| Crystal | Symmetry | Theory | Result | measured |
|---|---|---|---|---|
| triclinic Cs3F8Ga2H5N2 | P1, #1 | HSE06 | calculated smallest direct gap 4.72 eV; ρ_calc 3.56 g/cc | - |
| monoclinic Ga2S3 | - | HSE06 | calculated smallest direct gap 2.94 eV | band gap = 2.8 eV |